DFT results

When Mg₃RhPd (Cmcm, orthorhombic) is calculated with DFT-r2SCAN, the volume is 16.4 Å³/atom.

When Li₃TeS₃Br (R3m, rhombohedral) is calculated with DFT-r2SCAN, the calculated least direct gap with spin-orbit coupling is 2.46 eV.